Computed values

formula, system, method, remark, result
interstitial H near the interface of Al2O3 on As-terminated In0.5Ga0.5As(001), "In0.5Ga0.5As side, 1.6 Å from interface 2, where Al2O3 meets the lower As-terminated (001) surface of In0.5Ga0.5As, binds to 1 As in charge state +1 and to 1 As in charge state -1", HSE06, one site in one model; a metastable level; its depth differs with its charge; this method missed its lab check, "energy of the 0/-1 transition level relative to the valence-band edge of In0.5Ga0.5As 0.49 eV; EC − Et (0/-1, In0.5Ga0.5As) 0.02 eV; (0/-1) charge transition level above the VBM of amorphous Al2O3 4.07 eV; thermodynamic transition level (0/-1), energy below the conduction band minimum of amorphous Al2O3 1.36 eV"
(-121) twin interface in monoclinic HfO2, -, PBEsol, not checked against measurements, grain boundary formation energy 1.530 J/m2